CoPd2Al3 [P4/mmm] | GGA-PBEsol | E_form -0.78 eV per atom
triclinic HgAlGaTe₂Se₂ [P1, #1] | r²SCAN | E_form -0.56 eV per atom
Ga6PSb5 [C2] | r²SCAN | E_form -0.26 eV per atom
monoclinic Cd₆SSe₄Te [C2, #5] | r²SCAN | E_form -0.73 eV per atom
trigonal ZrTi₂Pt₃Si₃ [P3m1, #156] | TM (remark: doubtful: it includes the strain energy of another functional's geometry) | E_form -0.91 eV per atom
rhombohedral Ti₂Ni₂Zn₃ [R3̄m, #166] | HSE (remark: doubtful: it includes the strain energy of another functional's geometry) | E_form -0.28 eV per atom
monoclinic Ba₃Sr₃SnPb₂Ge₃ [C2, #5] | PET-OMAD-S (machine-learned potential) | E_form -0.60 eV per atom
ZrNiSi2 [Cmcm] | HSE (remark: doubtful: it includes the strain energy of another functional's geometry) | E_form -0.82 eV per atom